orthorhombic Ni1 Si2 Zr1 in #26 by DFT (PBEsol) => E_f -0.52 eV atom⁻¹
tetragonal O6 Sr2 Ti1 Zr1 in #87, (110) in-plane biaxial strain of +3%, no out-of-plane cell relaxation by DFT (PBE) => average distance from each atom to its closest neighbor 2.160 Å, shortest bond length from Zr to its first coordination sphere 2.102 Å, longest Zr bond length in the first coordination shell 2.149 Å
β-LiAl in Fd-3m, -1.5% biaxial strain in the (001) plane by DFT (PBEsol) => density ρ 1.811 g/cm3, average distance from each atom to its closest neighbor 2.724 Å, shortest bond length from Li to its first coordination sphere 2.724 Å, longest Li bond length in the first coordination shell 2.724 Å, (001) out-of-plane strain 1.548 %; vs lab value: unstrained LiAl (δ, cubic, Fd-3m): density = 1.725 g/cm³
cubic Mg1 O4 Ti2 in #227, pressurized to 10 GPa by RPBE => density of states within about 0.4 eV of the Fermi energy 0.555 states/eV per atom